{"formula": "InGaZnO₄ in the amorphous state", "case": "O atom (neighbours Ga at 1.84 Å (which has 4 O), Zn at 2.06 Å (5 O), In at 2.10 Å (5 O); 3.33 Å from the defect) at an O vacancy (charge +1; the missing O was bonded to 3 In and 1 Zn; nearest metals Zn at 1.8 Å, In at 2.2 Å, In at 2.4 Å, In at 2.5 Å and Zn at 3.0 Å)", "xc": "HSE06 on r2SCAN geometries", "remark": "a learned potential made the glass; this form is never the stable one in HSE06", "net s spin on the atom (in its PAW sphere) [electrons]": 0.004, "net p spin on the atom (in its PAW sphere) [electrons]": 0.048}